Compound, Symmetry, Case, Method, Remark, Result
Co2AgRu4, Imm2, -, r2SCAN-L, -, "near-Fermi-level density of states (DOS, window half-width ≈ 0.2 eV) 1.155 states/eV per atom; spin polarization near E_F -23.28 %; largest atomic spin magnetic moment 1.516 Bohr magnetons"
CuInSn2O6, R3, +2% axial strain along [11-20] at fixed cross-section, vdW-DF-cx, -, calculated VBM–CBM gap 0.00 eV
Cr4Al, I4/m, -, PET-OMat-S (machine-learned potential), without LO-TO splitting, maximum zone-center phonon frequency (no LO-TO splitting) 387 1/cm
Sr2PtCu, P63/mmc, +3% biaxial strain in the (0001) plane, DFT-r2SCAN, -, lattice parameter a 4.494 Å; length of lattice vector c 15.38 Å; calculated density 5.355 g/cm³; avg. NN distance r_NN 2.897 Å; shortest Pt–neighbor distance in the first coordination shell 2.595 Å; largest Pt–ligand distance in the first coordination shell 2.595 Å
Sc5Co, C2/m, +0.5% (001) biaxial strain, DFT-r2SCAN, -, "near-Fermi-level density of states (DOS, window half-width ≈ 0.2 eV) 1.204 states/eV per atom; strain-induced change in total energy 0.339 meV atom⁻¹; average in-plane stress (σ_xx + σ_yy)/2 (tensile > 0) 0.650 GPa"
Ag3In, I4/mmm, +0.8% uniaxial strain along [001], DFT-r2SCAN, -, "near-Fermi-level density of states (DOS, window half-width ≈ 0.2 eV) 0.284 states/eV per atom; average v_F 13.12 10⁵ m/s; strain-induced change in total energy 0.168 meV atom⁻¹; uniaxial stress σ (positive in tension) 0.229 GPa"
Ta4Ru2NiAl9, P4mm, -, DFT-r2SCAN, -, average volume per atom 15.1 Å3/atom
SrSbVO5, P-1, -3% biaxial strain in the (100) plane, DFT-HSE06, -, calculated VBM–CBM gap 3.29 eV
InIrLi2, I4/mmm, -, LAK, doubtful, "near-Fermi-level density of states (DOS, window half-width ≈ 0.2 eV) 0.335 states/eV per atom; average v_F 7.845 10⁵ m/s"
Ti3GeSi5, I4mm, -, DFT-r2SCAN, -, "near-Fermi-level density of states (DOS, window half-width ≈ 0.2 eV) 0.692 states/eV per atom"
Ca2AlBiO6, I4/m, -, SevenNet-0 (machine-learned potential), without LO-TO splitting, maximum zone-center phonon frequency (no LO-TO splitting) 667 1/cm
LiLuO2, I41/amd, -, DFT-PBEsol, -, average volume per atom 11.7 Å3/atom
AgCu2Al, Pm, -, PET-OMAD-S (machine-learned potential), -, bulk modulus K 125 GPa
Rb2TiWN4, I-4, -1% biaxial strain in the (001) plane, PBEsol+DMFT, -, calculated VBM–CBM gap 2.55 eV
OsTlI6, R-3m, -, DFT (LDA), -, "near-Fermi-level density of states (DOS, window half-width ≈ 0.4 eV) 0.752 states/eV per atom; largest atomic spin magnetic moment 0.703 Bohr magnetons"
Rb2CaMgSb2, P-4m2, uniaxially strained by +0.5% along [001], GW (G0W0 from PBEsol), -, calculated minimum vertical band gap 1.855 eV